Computed values

Crystal  Symmetry  System  Functional  Remark  Formation enthalpy [eV]
CuGa2Te4  P-42m  neutral Te vacancy, 28-atom cell, from the pure elements  BEEF-vdW  doubtful: it includes the strain energy of another functional's geometry  1.4
Fe3Sn7 intermetallic  Im-3m, #229  neutral C interstitial defect, Sn-rich environment, 40 atoms per supercell  SCAN+rVV10  doubtful: it includes the strain energy of another functional's geometry  2.4
magnesium vanadium oxide Mg3VO4  Pm-3m, #221  neutral O monovacancy (next to 6 Mg), 32-atom simulation cell, with respect to the elemental phases  r2SCAN meta-GGA  -  7.4
La2Ni4InGa3 intermetallic  P-4m2, #115  neutral antisite Ga on the Ni sublattice (site 2 of 3), 30-atom simulation cell, with respect to the elemental phases  r2SCAN meta-GGA  -  -0.1
Ca3Cu8Ga3 intermetallic  P-1, #2  neutral Cu monovacancy (next to 3 Ca, 3 Cu and 4 Ga), 28-atom simulation cell, with respect to the elemental phases  r2SCAN meta-GGA  -  0.8
Ru5Al6 intermetallic  C2/m, #12  neutral Ru monovacancy (site 3 of 3), Al-rich environment, 33 atoms per supercell  DFT (PBEsol)  doubtful: it relaxed to a cell whose proportions differ from the given one's by over 8%  0.4
magnesium lanthanum nickel germanide MgLa2Ni4Ge3  P-4m2, #115  neutral interstitial Ge, 30-atom simulation cell, with respect to the elemental phases  r2SCAN+SOC  doubtful: it includes the strain energy of another functional's geometry  1.1
As2Nb5P4Ta  P1, #1  neutral Ta monovacancy, 48-atom simulation cell, with respect to the elemental phases  DFT (PBEsol)  -  4.7
sodium barium iridium hydride NaBaIrH6  F-43m, #216  neutral Ba monovacancy, 72-atom simulation cell, with respect to the elemental phases  r2SCAN meta-GGA  -  8.5
SrAu10Zn2 intermetallic  P-1, #2  neutral antisite Zn on the Au sublattice (site 2 of 6), 26-atom simulation cell, with respect to the elemental phases  DFT (PBEsol)  -  -0.6
ZrRh5Si  P4/mmm  neutral Ar interstitial, 28-atom cell, from the pure elements  LAK  doubtful: it includes the strain energy of another functional's geometry  8.0
Y3Pd4Ga4 intermetallic  C2/m, #12  neutral Pd monovacancy (6-fold site), 33-atom simulation cell, with respect to the elemental phases  HSE06 hybrid DFT  doubtful: it includes the strain energy of another functional's geometry  2.3
beryllium zinc telluride Be2ZnTe3  Cc, #9  neutral antisite Zn on the Be sublattice (site 1 of 2), 36-atom simulation cell, with respect to the elemental phases  DFT (PBEsol)  -  0.0
RuAuZn2  P4/mmm  neutral Ru-on-Au antisite, 32-atom cell, from the pure elements  optB88-vdW  doubtful: it includes the strain energy of another functional's geometry  1.5
Mg3Y3IrZn2  P31m  neutral C interstitial, 27-atom cell, from the pure elements  PET-MAD-S 1.6 (machine-learned potential)  -  0.6
Ti2V2CrC5  R3m  neutral V-on-Cr antisite, 40-atom cell, from the pure elements  DFT (PBEsol)  -  -1.3
Mg14InBi  P-6m2  neutral He interstitial, 48-atom cell, from the pure elements  r2SCAN+SOC  doubtful: it includes the strain energy of another functional's geometry  1.8
Nb4Ru5Ir intermetallic  P-1, #2  neutral Nb monovacancy (9-fold site), 30-atom simulation cell, with respect to the elemental phases  PET-OMAD-S (machine-learned potential)  -  3.1
Pb2SeTe  Pmmn  neutral Pb interstitial, 32-atom cell, from the pure elements  DFT-LDA  doubtful: it includes the strain energy of another functional's geometry  1.5
Y2Co3Ge  P63/mmc  neutral Ge vacancy, 36-atom cell, from the pure elements  MACE-MPA-0 (machine-learned potential)  -  3.2
Nb3WV2C6  Pm  neutral V vacancy (site 1 of 2), 24-atom cell, from the pure elements  DFT (PBEsol)  -  4.7
BFS  Amm2, #38  neutral S monovacancy, 24-atom simulation cell, with respect to the elemental phases  PET-OMat-S+D3(BJ) (machine-learned potential)  doubtful: the cell, or its vacuum, may be too small for this result  3.8
calcium gold antimonide Ca4Au3Sb  I4/mmm, #139  neutral Au monovacancy (14-fold site), 32-atom simulation cell, with respect to the elemental phases  r2SCAN+SOC  doubtful: it includes the strain energy of another functional's geometry  0.9
zirconium titanium nitride Zr5Ti3N4  Pmm2, #25  neutral N monovacancy (site 3 of 4), 36-atom simulation cell, with respect to the elemental phases  PET-OMat-S (machine-learned potential)  -  4.2
palladium gold arsenide Pd5AuAs  P4/mmm, #123  neutral Au monovacancy, 28-atom simulation cell, with respect to the elemental phases  vdW-DF-cx  doubtful: it includes the strain energy of another functional's geometry  2.2
ZrPdSn intermetallic  P6_3/mmc, #194  neutral antisite Pd on the Sn sublattice, 36-atom simulation cell, with respect to the elemental phases  r2SCAN meta-GGA  -  -0.2
rocksalt indium(III) arsenide  -  neutral Fe interstitial defect, In-rich environment, 32 atoms per supercell  OFR2  doubtful: it includes the strain energy of another functional's geometry  -0.6
Ti6WIr5  Cmmm  neutral Ir vacancy (site 3 of 3), 36-atom cell, from the pure elements  r2SCAN+SOC  doubtful: it includes the strain energy of another functional's geometry  1.5
TiCu2Ge  P4/mmm  neutral C interstitial, 32-atom cell, from the pure elements  HSE06 hybrid DFT  doubtful: it includes the strain energy of another functional's geometry  0.5
CSiTaV  P-3m1, #164  neutral Ta monovacancy, 32-atom simulation cell, with respect to the elemental phases  r2SCAN meta-GGA  -  2.8
Sn2S3Te  -  neutral Te vacancy in a sheet, 36-atom cell, from the pure elements  TM  doubtful: it includes the strain energy of another functional's geometry  1.5
Ta2NbW4  Cm  neutral W vacancy (site 3 of 4), 28-atom cell, from the pure elements  DFT-LDA  doubtful: it includes the strain energy of another functional's geometry  4.4